{"formula": "AlN(0001) face with θ_NH2 = 3/4 and θ_NH3 = 1/4 on the topmost Al sites", "case": "etch step *Al + *NH2 + HCl(g) → *Al-Cl + NH3(g) (HCl turning NH2 into NH3), periodic slab with a lateral area of 1.00 nm²", "xc": "r2SCAN+rVV10", "remark": "other bonds change too; the polar slab has an unscreened field", "dipole moment change Δμ_z per cell (z pointing out of the surface, after minus before the step, any volatile product removed) [e Å]": -0.32}
{"formula": "gas-phase dissociation Ru(allyl)2(CO)⁻ → Ru(allyl)2⁻ + CO", "xc": "ωB97M-V//ωB97X-D3(BJ)", "remark": "not checked against measurements; far from the other functionals", "ΔE of dissociation at 0 K [eV]": 1.37}
{"formula": "(0001)-oriented wurtzite AlN between short-circuited niobium-terminated NbN(111) electrodes", "case": "single-domain film of 8 cation layers, sharp interfaces, rocksalt NbN electrodes strained to the film lattice", "xc": "r2SCAN+rVV10", "remark": "not checked against measurements; an electrode reconstructed", "zero-field OOP polarization of the mid-film geometry (layered-hexagonal ref.) [μC/cm²]": 133.8, "mid-film electric displacement [μC/cm²]": 132.6, "out-of-plane strain ε_zz in the middle of the film (vs. bulk at the same in-plane lattice constants) [%]": -0.1}
{"formula": "gaseous MoHF⁻", "case": "sextet, anion of: fluorohydridomolybdenum", "xc": "r2SCAN-D4//ωB97X-D3(BJ)", "electronic energy gap (quartet minus sextet) [eV]": 0.68}
{"formula": "gas-phase proton-transfer reaction SiHCl3 + HCOOH → SiHCl2OCHO + HCl", "xc": "transition-state theory with Eckart tunneling on ωB97M-V//ωB97X-D3(BJ)", "remark": "this method missed its lab check on rates", "log₁₀ of the rate coefficient in cm³ molecule⁻¹ s⁻¹ at 100 °C in the high-pressure limit": -24.2, "log₁₀ of the rate coefficient in cm³ molecule⁻¹ s⁻¹ at 200 °C in the high-pressure limit": -22.2, "log₁₀ of the rate coefficient in cm³ molecule⁻¹ s⁻¹ at 300 °C in the high-pressure limit": -20.9, "log₁₀ of the rate coefficient in cm³ molecule⁻¹ s⁻¹ at 400 °C in the high-pressure limit": -19.9}
{"formula": "beta-Si3N4", "case": "H_i-P_Si associate, charge state 0", "xc": "r²SCAN", "average Bader charge of 3 N atoms 1.7 Å from the defect center [e]": -2.20, "atoms-in-molecules (AIM) charge of one nitrogen atom 2.1 Å from the defect's center [e]": -2.01, "average Bader charge of 2 Si atoms 2.8 Å from the defect center [e]": 3.08, "average Bader charge of 2 Si atoms 3.0 Å from the defect center [e]": 3.08, "average Bader charge of 2 Si atoms 3.1 Å from the defect center [e]": 3.08, "atoms-in-molecules (AIM) charge of one silicon atom 3.2 Å from the defect's center [e]": 3.09}
{"formula": "4H-SiC", "case": "H_i-V_Si associate, 4H polytype, charge 0, spin 3/2, on the hexagonal site of Si, about C3v symmetry, nucleus: Si with 4 C at 1.85 to 1.89 Å, 1.85 Å from the atom with the most spin, mean of 3 alike", "xc": "r2SCAN on HSE06 geometries", "remark": "a state with opposed spins is lower; not HSE06's ground state", "site spin magnetisation (Voronoi-cell integration) [electrons]": 0.005}
{"formula": "elementary step *PO → *O + *P on the Al/Ni-terminated (110) surface of NiAl", "xc": "optB88-vdW//rev-vdW-DF2", "remark": "not checked against measurements", "energy of reaction with all species adsorbed separately [eV]": -0.91}